Simulation summary

We ran r2SCAN on NbNiAuZn (P4mm) and found that its stiffness coefficient c11 is 211 GPa, its stiffness coefficient c12 is 145 GPa, its stiffness coefficient c13 is 157 GPa, its stiffness coefficient c33 is 195 GPa, its stiffness coefficient c44 is 89.1 GPa and its stiffness coefficient c66 is 58.5 GPa.
We ran r2SCAN on BiPd3 (Pmma) and found that its stiffness coefficient c11 is 189 GPa, its stiffness coefficient c12 is 109 GPa, its stiffness coefficient c13 is 113 GPa, its stiffness coefficient c22 is 193 GPa, its stiffness coefficient c23 is 117 GPa and its stiffness coefficient c33 is 181 GPa.
When Ba5O6Y (C2/m) is calculated with r2SCAN, the stiffness coefficient c11 is 141 GPa, the stiffness coefficient c12 is 57.0 GPa, the stiffness coefficient c13 is 54.5 GPa, the stiffness coefficient c22 is 134 GPa, the stiffness coefficient c23 is 51.0 GPa and the stiffness coefficient c33 is 141 GPa.
We ran r2SCAN on BaCuO8Se2 (P-1) and found that its stiffness coefficient c24 is 3.6 GPa, its stiffness coefficient c25 is -1.0 GPa, its stiffness coefficient c26 is 1.7 GPa, its stiffness coefficient c34 is -12.1 GPa, its stiffness coefficient c35 is -4.5 GPa and its stiffness coefficient c36 is 0.5 GPa.